bare (0001)-oriented cobalt surface, ordered monolayer of the amine C4H11N (R-NH2 → RNH2*, R = butyl), 4.76 molecules per nm², 1 per cell | rev-vdW-DF2 (remark: this kind of calculation missed its lab check; such tilts were far too large) | tilt of the tails from the surface normal 18 degrees
bare (0001)-oriented α-Al2O3 substrate, ordered monolayer of the phosphonic acid C11H25O4P (R-PO(OH)2 → RPO3H* + H*, R = 11-hydroxyundecyl, H* on a surface anion), 2.56 molecules per nm², 1 per cell | rev-vdW-DF2 (remark: this kind of calculation missed its lab check; such tilts were far too large; protons moved, so the layer isn't quite the equation's product; includes a rearrangement of the surface) | tilt of the tails from the surface normal 64 degrees
bare (110)-oriented tungsten surface, ordered monolayer of the carboxylic acid C12H24O2 (R-COOH → RCOO* + ½ H2, R = undecyl), 4.72 molecules per nm², 1 per cell | rev-vdW-DF2 (remark: this kind of calculation missed its lab check; such tilts were far too large) | tilt of the tails from the surface normal 33 degrees
bare Mo(110), ordered monolayer of the phosphonic acid C8H19O3P (R-PO(OH)2 → RPO3* + H2, R = octyl), 3.58 molecules per nm², 1 per cell | rev-vdW-DF2 (remark: this kind of calculation missed its lab check; such tilts were far too large) | tilt of the tails from the surface normal 51 degrees
clean TiO2 anatase (101), ordered monolayer of the phosphonic acid C12H11O3P (R-PO(OH)2 → RPO3H* + H*, R = biphenyl-4-yl, H* on a surface anion), 2.58 molecules per nm², 1 per cell | rev-vdW-DF2 (remark: this kind of calculation missed its lab check; such tilts were far too large) | tilt of the tails from the surface normal 46 degrees
bare (111)-oriented copper surface, ordered monolayer of the phosphonic acid C10H6F17O3P (R-PO(OH)2 → RPO3* + H2, R = 1H,1H,2H,2H-perfluorodecyl), 2.6 molecules per nm², 1 per cell | rev-vdW-DF2 (remark: this kind of calculation missed its lab check; such tilts were far too large) | tilt of the tails from the surface normal 49 degrees
pristine (111) face of Cu2O, ordered monolayer of the thiol C6H5F9S (R-SH → RS* + H*, R = 1H,1H,2H,2H-perfluorohexyl, H* on a surface anion), 1.61 molecules per nm², 1 per cell | rev-vdW-DF2 (remark: this kind of calculation missed its lab check; such tilts were far too large; a non-stoichiometric surface may be more stable; includes a rearrangement of the surface) | tilt of the tails from the surface normal 79 degrees
bare (-111)-oriented monoclinic HfO2 surface, ordered monolayer of the amine C4H11N (R-NH2 → RNH2*, R = butyl), 2.29 molecules per nm², 1 per cell | rev-vdW-DF2 (remark: this kind of calculation missed its lab check; such tilts were far too large) | tilt of the tails from the surface normal 73 degrees
bare Ru(0001), ordered monolayer of the phosphonic acid C6H7O3P (R-PO(OH)2 → RPO3* + H2, R = phenyl), 3.17 molecules per nm², 1 per cell | rev-vdW-DF2 (remark: this kind of calculation missed its lab check; such tilts were far too large) | tilt of the tails from the surface normal 2 degrees
bare (001)-oriented monoclinic WO3 surface, ordered monolayer of the phosphonic acid C11H25O3P (R-PO(OH)2 → RPO3H* + H*, R = undecyl, H* on a surface anion), 1.84 molecules per nm², 1 per cell | rev-vdW-DF2 (remark: this kind of calculation missed its lab check; such tilts were far too large; protons moved, so the layer isn't quite the equation's product) | tilt of the tails from the surface normal 70 degrees
bare (-111)-oriented monoclinic ZrO2 surface, ordered monolayer of the thiol C6H6S (R-SH → RS* + H*, R = phenyl, H* on a surface anion), 2.25 molecules per nm², 1 per cell | rev-vdW-DF2 (remark: this kind of calculation missed its lab check; such tilts were far too large) | tilt of the tails from the surface normal 57 degrees